r2SCAN predicts that a-Ti0.62(Si,Ge)0.38/Si0.5Ge0.5 contact sample #3 with Si-site In (plane 1, site #1, neighbors 3 × Ti, 2 × Ge, 1 × Si) has a volume added by the dopant of 7.97 Å³, an energy left once the dopant is taken out of 0.00015 eV and a volume change left once the dopant is taken out, in size of 0.25 Å³.
r²SCAN (on a learned potential's structure, coarse mesh) gives a Σ3 (110) twist boundary in molybdenum with interstitial oxygen at position 1 a segregation energy per defect of -1.47 eV.